According to DFT (PBEsol), SnGeSi$_{2}$N$_{4}$ in I$\bar{4}$, tetragonal has an E$_{form}$ of -0.34 eV/atom.